Simulation summary

With PBE, we obtain for NbTaGa2O8 (I-42d) (remark: doubtful: it includes the strain energy of another functional's geometry) an enthalpy of mixing ΔH_mix from the I-4m2 end members GaNbO4 and GaTaO4 of 0.541 meV atom⁻¹.